DFT results

compound, space group, case, theory, result
monoclinic In6NSb2PAs2, Cm, (001) in-plane biaxial strain of +2.4%, HSE06 hybrid DFT, density of states N(E) averaged over approximately EF ± 0.4 eV 0.075 states/eV per atom; strain energy 8.790 meV/atom; mean biaxial stress (tension positive) 2.126 GPa
Sc6Zr3SO2, C2/m, +6.75% shear strain between [001] and [010], HSE06 hybrid DFT, density of states N(E) averaged over approximately EF ± 0.4 eV 0.608 states/eV per atom; strain energy 13.68 meV/atom; shear stress 3.437 GPa
monoclinic Pd5S5O3, Cm, -, r2SCAN meta-GGA, density of states N(E) averaged over approximately EF ± 0.4 eV 0.416 states/eV per atom
Zr3Bi2Sb, Cmcm, -4.5% uniaxial strain along [010], r2SCAN meta-GGA, density of states N(E) averaged over approximately EF ± 0.4 eV 0.601 states/eV per atom; strain energy 29.71 meV/atom; uniaxial tensile stress (negative in compression) -8.887 GPa
triclinic C42H24N16S2, P-1, -, r2SCAN+D3(BJ), density of states N(E) averaged over approximately EF ± 0.4 eV 0.065 states/eV per atom; Hill shear modulus 5.83 GPa; Hill-averaged Young's modulus 15.31 GPa; νH 0.314
rhombohedral MgScAu4Zn2, R3m, "R3m-type order, 75% pairs of dissimilar atoms", r2SCAN meta-GGA, density of states N(E) averaged over approximately EF ± 0.4 eV 0.351 states/eV per atom; ΔE relative to the R-3m ordered structure (100% unlike pairs) 14.00 meV/atom
orthorhombic CsUTiTe5, Pmma, -, PBEsol+SOC, density of states N(E) averaged over approximately EF ± 0.4 eV 0.857 states/eV per atom; largest atomic spin magnetic moment 1.374 μB; maximum magnitude of the site-projected orbital moment 1.979 μB
paramontroseite VO2, Pnma, -2% uniaxial strain along [001], GGA-PBEsol, density of states N(E) averaged over approximately EF ± 0.4 eV 0.512 states/eV per atom; spin polarization around the Fermi energy 85.12 %; largest atomic spin magnetic moment 0.771 μB; strain energy 1.037 meV/atom; uniaxial tensile stress (negative in compression) -1.520 GPa